First-principles data

| Formula | Symmetry | Method | Result |
|---|---|---|---|
| orthorhombic Cr2Zr4Ge5 | Ibam | r²SCAN | N_4d(E_F) of Zr in states/(eV·Zr atom) 0.69; N_3d(E_F) of Cr in states/(eV·Cr atom) 0.67; N_4s(E_F) of Ge in states/(eV·Ge atom) 0.019; N_4p(E_F) of Ge in states/(eV·Ge atom) 0.18 |
| Tl3CdNp2O9 | P-3m1 | r2SCAN+U | N_6s(E_F) of Tl in states/(eV·Tl atom) 0.51; N_6p(E_F) of Tl in states/(eV·Tl atom) 0.027; N_4d(E_F) of Cd in states/(eV·Cd atom) 0.026; N_6d(E_F) of Np in states/(eV·Np atom) 0.019; N_5f(E_F) of Np in states/(eV·Np atom) 0.12; N_2p(E_F) of O in states/(eV·O atom) 0.35 |
| orthorhombic Sn2VTi8 | Immm | r²SCAN | N_3d(E_F) of Ti in states/(eV·Ti atom) 0.82; N_3d(E_F) of V in states/(eV·V atom) 0.36; N_5s(E_F) of Sn in states/(eV·Sn atom) 0.007; N_5p(E_F) of Sn in states/(eV·Sn atom) 0.11 |
| trigonal Ti4CAs2N | P-3m1 | r²SCAN | N_3d(E_F) of Ti in states/(eV·Ti atom) 0.79; N_2p(E_F) of C in states/(eV·C atom) 0.073; N_4s(E_F) of As in states/(eV·As atom) 0.011; N_4p(E_F) of As in states/(eV·As atom) 0.29; N_2p(E_F) of N in states/(eV·N atom) 0.053 |
| tetragonal Pd5YCaSi2 | P4/mmm | r²SCAN | N_3d(E_F) of Ca in states/(eV·Ca atom) 0.20; N_4d(E_F) of Y in states/(eV·Y atom) 0.87; N_4d(E_F) of Pd in states/(eV·Pd atom) 0.28; N_3p(E_F) of Si in states/(eV·Si atom) 0.56 |
| hexagonal Pt3Zr5 | P6_3/mcm | r²SCAN | N_4d(E_F) of Zr in states/(eV·Zr atom) 1.09; N_5d(E_F) of Pt in states/(eV·Pt atom) 0.27 |
| cubic SnNi4Se8 | F-43m | r²SCAN | N_3d(E_F) of Ni in states/(eV·Ni atom) 0.51; N_5s(E_F) of Sn in states/(eV·Sn atom) 0.088; N_5p(E_F) of Sn in states/(eV·Sn atom) 0.15; N_4p(E_F) of Se in states/(eV·Se atom) 0.47 |
| monoclinic SnIn2La2 | C2/m | r²SCAN | N_5d(E_F) of La in states/(eV·La atom) 0.26; N_4f(E_F) of La in states/(eV·La atom) 0.027; N_5s(E_F) of In in states/(eV·In atom) 0.006; N_5p(E_F) of In in states/(eV·In atom) 0.078; N_5s(E_F) of Sn in states/(eV·Sn atom) 0.006; N_5p(E_F) of Sn in states/(eV·Sn atom) 0.055 |